First-principles data

- oxygen vacancy near the a-HfO<sub>2</sub>/a-In<sub>3</sub>GaZn<sub>2</sub>O<sub>8</sub> interface, 0.5 Å into the a-In<sub>3</sub>GaZn<sub>2</sub>O<sub>8</sub> from interface 1: r2SCAN (remark: one site in one model; the glass itself may hold the carrier; a lower structure may be missing; the same calculation in HSE06 missed its lab check) +2/0 CTL referenced to the VBM of amorphous In<sub>3</sub>GaZn<sub>2</sub>O<sub>8</sub> 0.87 eV
- interstitial H near the interface of amorphous Al2O3 on amorphous In3GaZn2O8, 0.2 Å into the amorphous Al2O3 from interface 2, bonded to 1 O at charge +1, bonded to 1 Ga at charge -1: HSE06 (remark: one site in one model; one charge is only metastable; its depth differs with its charge; this method missed its lab check) +1/-1 CTL referenced to the VBM of amorphous In<sub>3</sub>GaZn<sub>2</sub>O<sub>8</sub> 3.48 eV, depth of the (+1/-1) defect level below the conduction band edge of amorphous In<sub>3</sub>GaZn<sub>2</sub>O<sub>8</sub> -1.22 eV, +1/-1 CTL referenced to the VBM of amorphous Al<sub>2</sub>O<sub>3</sub> 3.99 eV, depth of the (+1/-1) defect level below the conduction band edge of amorphous Al<sub>2</sub>O<sub>3</sub> 1.45 eV